DFT results

1. SnSi5 (tin silicide) (No. 36): PBE volume 24.1 Å³ per atom